DFT results

orthorhombic La₂Rh₂Cu intermetallic in Immm | r2SCAN meta-GGA | interband part of Im ε(ω) at a photon energy of 0.5 eV: 20 | interband part of Im ε(ω) at a photon energy of 0.75 eV: 34 | interband part of Im ε(ω) at a photon energy of 1 eV: 36 | interband part of Im ε(ω) at a photon energy of 1.25 eV: 23 | interband part of Im ε(ω) at a photon energy of 1.5 eV: 21 | interband part of Im ε(ω) at a photon energy of 2 eV: 19
tetragonal Sr₂AgAl₇ intermetallic in P4mm | r2SCAN meta-GGA | interband part of Im ε(ω) at a photon energy of 3 eV: 20 | interband part of Im ε(ω) at a photon energy of 5 eV: 4.0
Y3Sb2Se in Immm | r2SCAN+rVV10 | interband part of Im ε(ω) at a photon energy of 0.5 eV: 5.1 | interband part of Im ε(ω) at a photon energy of 0.75 eV: 1.4 | interband part of Im ε(ω) at a photon energy of 1 eV: 0.80 | interband part of Im ε(ω) at a photon energy of 1.25 eV: 1.5 | interband part of Im ε(ω) at a photon energy of 1.5 eV: 3.6 | interband part of Im ε(ω) at a photon energy of 2 eV: 6.2
TaNiIrPt in I-4m2 | r2SCAN meta-GGA | interband part of Im ε(ω) at a photon energy of 3 eV: 25 | interband part of Im ε(ω) at a photon energy of 5 eV: 11
Mg3IrZn8 in R3m | r2SCAN meta-GGA | interband part of Im ε(ω) at a photon energy of 3 eV: 20 | interband part of Im ε(ω) at a photon energy of 5 eV: 5.8
monoclinic TiNb₅C₅ (titanium niobium carbide) in C2/m | r2SCAN meta-GGA | interband part of Im ε(ω) at a photon energy of 0.5 eV: 54 | interband part of Im ε(ω) at a photon energy of 0.75 eV: 40 | interband part of Im ε(ω) at a photon energy of 1 eV: 33 | interband part of Im ε(ω) at a photon energy of 1.25 eV: 29 | interband part of Im ε(ω) at a photon energy of 1.5 eV: 22 | interband part of Im ε(ω) at a photon energy of 2 eV: 22
Sc4GaGeC2 in P-6m2 | r2SCAN meta-GGA | interband part of Im ε(ω) at a photon energy of 0.5 eV: 8.2 | interband part of Im ε(ω) at a photon energy of 0.75 eV: 10 | interband part of Im ε(ω) at a photon energy of 1 eV: 14 | interband part of Im ε(ω) at a photon energy of 1.25 eV: 16 | interband part of Im ε(ω) at a photon energy of 1.5 eV: 20 | interband part of Im ε(ω) at a photon energy of 2 eV: 14
TiTaNiAu in P4mm | r2SCAN meta-GGA | interband part of Im ε(ω) at a photon energy of 0.5 eV: 8.1 | interband part of Im ε(ω) at a photon energy of 0.75 eV: 17 | interband part of Im ε(ω) at a photon energy of 1 eV: 39 | interband part of Im ε(ω) at a photon energy of 1.25 eV: 28 | interband part of Im ε(ω) at a photon energy of 1.5 eV: 20 | interband part of Im ε(ω) at a photon energy of 2 eV: 28
TaPd4Au3 in C2/m | r2SCAN meta-GGA | interband part of Im ε(ω) at a photon energy of 0.5 eV: 64 | interband part of Im ε(ω) at a photon energy of 0.75 eV: 47 | interband part of Im ε(ω) at a photon energy of 1 eV: 37 | interband part of Im ε(ω) at a photon energy of 1.25 eV: 30 | interband part of Im ε(ω) at a photon energy of 1.5 eV: 28 | interband part of Im ε(ω) at a photon energy of 2 eV: 28
tetragonal Sc₅Ni₄Au intermetallic in P4/mmm | r2SCAN meta-GGA | interband part of Im ε(ω) at a photon energy of 0.5 eV: 17 | interband part of Im ε(ω) at a photon energy of 0.75 eV: 17 | interband part of Im ε(ω) at a photon energy of 1 eV: 13 | interband part of Im ε(ω) at a photon energy of 1.25 eV: 8.1 | interband part of Im ε(ω) at a photon energy of 1.5 eV: 6.0 | interband part of Im ε(ω) at a photon energy of 2 eV: 6.0
monoclinic La₄CoRu intermetallic in P2₁/c | r2SCAN meta-GGA | interband part of Im ε(ω) at a photon energy of 3 eV: 15 | interband part of Im ε(ω) at a photon energy of 5 eV: 4.8
tetragonal Mg₅RhAu₄ intermetallic in P4/mmm | r2SCAN meta-GGA | interband part of Im ε(ω) at a photon energy of 0.5 eV: 97 | interband part of Im ε(ω) at a photon energy of 0.75 eV: 67 | interband part of Im ε(ω) at a photon energy of 1 eV: 53 | interband part of Im ε(ω) at a photon energy of 1.25 eV: 32 | interband part of Im ε(ω) at a photon energy of 1.5 eV: 27 | interband part of Im ε(ω) at a photon energy of 2 eV: 14
La2Cu3Ge5 in Ibam | r2SCAN meta-GGA | interband part of Im ε(ω) at a photon energy of 3 eV: 15 | interband part of Im ε(ω) at a photon energy of 5 eV: 8.2
trigonal NiEuIO₆ in P312 | r2SCAN meta-GGA | interband part of Im ε(ω) at a photon energy of 0.5 eV: 6.9 | interband part of Im ε(ω) at a photon energy of 0.75 eV: 1.3 | interband part of Im ε(ω) at a photon energy of 1 eV: 0.29 | interband part of Im ε(ω) at a photon energy of 1.25 eV: 0.68 | interband part of Im ε(ω) at a photon energy of 1.5 eV: 0.68 | interband part of Im ε(ω) at a photon energy of 2 eV: 0.30
monoclinic Zr₄Rh₃Pt intermetallic in Pm | r2SCAN meta-GGA | interband part of Im ε(ω) at a photon energy of 3 eV: 18 | interband part of Im ε(ω) at a photon energy of 5 eV: 13
monoclinic AuY₄AsTe₂ in P2/m | r2SCAN+rVV10 | interband part of Im ε(ω) at a photon energy of 0.5 eV: 47 | interband part of Im ε(ω) at a photon energy of 0.75 eV: 26 | interband part of Im ε(ω) at a photon energy of 1 eV: 15 | interband part of Im ε(ω) at a photon energy of 1.25 eV: 9.2 | interband part of Im ε(ω) at a photon energy of 1.5 eV: 6.7 | interband part of Im ε(ω) at a photon energy of 2 eV: 4.8
CaPtAs in I41md | r2SCAN meta-GGA | interband part of Im ε(ω) at a photon energy of 3 eV: 7.9 | interband part of Im ε(ω) at a photon energy of 5 eV: 5.7
Y2AuIn in P4/mmm | r2SCAN meta-GGA | interband part of Im ε(ω) at a photon energy of 0.5 eV: 32 | interband part of Im ε(ω) at a photon energy of 0.75 eV: 21 | interband part of Im ε(ω) at a photon energy of 1 eV: 20 | interband part of Im ε(ω) at a photon energy of 1.25 eV: 24 | interband part of Im ε(ω) at a photon energy of 1.5 eV: 25 | interband part of Im ε(ω) at a photon energy of 2 eV: 17
hcp Eu in P63/mmc | r2SCAN meta-GGA | interband part of Im ε(ω) at a photon energy of 0.5 eV: 25 | interband part of Im ε(ω) at a photon energy of 0.75 eV: 26 | interband part of Im ε(ω) at a photon energy of 1 eV: 22 | interband part of Im ε(ω) at a photon energy of 1.25 eV: 20 | interband part of Im ε(ω) at a photon energy of 1.5 eV: 21 | interband part of Im ε(ω) at a photon energy of 2 eV: 13
tetragonal SrAl₂Sn₂ intermetallic in I4/mmm | r2SCAN meta-GGA | interband part of Im ε(ω) at a photon energy of 0.5 eV: 9.6 | interband part of Im ε(ω) at a photon energy of 0.75 eV: 17 | interband part of Im ε(ω) at a photon energy of 1 eV: 15 | interband part of Im ε(ω) at a photon energy of 1.25 eV: 17 | interband part of Im ε(ω) at a photon energy of 1.5 eV: 18 | interband part of Im ε(ω) at a photon energy of 2 eV: 24
orthorhombic Sr₃Pt₂Zn₉ intermetallic in Immm | r2SCAN meta-GGA | interband part of Im ε(ω) at a photon energy of 3 eV: 8.0 | interband part of Im ε(ω) at a photon energy of 5 eV: 4.5
FeSi-type MnSi | r2SCAN meta-GGA | interband part of Im ε(ω) at a photon energy of 3 eV: 12 | interband part of Im ε(ω) at a photon energy of 5 eV: 10
tetragonal GaV₂O₄ (gallium vanadium oxide) in I4₁/amd | r2SCAN+U | interband part of Im ε(ω) at a photon energy of 3 eV: 0.83 | interband part of Im ε(ω) at a photon energy of 5 eV: 1.5
orthorhombic CeSi (cerium silicide) in Pnma | r2SCAN meta-GGA | interband part of Im ε(ω) at a photon energy of 0.5 eV: 42 | interband part of Im ε(ω) at a photon energy of 0.75 eV: 33 | interband part of Im ε(ω) at a photon energy of 1 eV: 25 | interband part of Im ε(ω) at a photon energy of 1.25 eV: 21 | interband part of Im ε(ω) at a photon energy of 1.5 eV: 17 | interband part of Im ε(ω) at a photon energy of 2 eV: 15